Computed values

With HSE06, we obtain for Zn3Sn2P4Te (space group F222) a calculated energy band gap of 1.5 eV.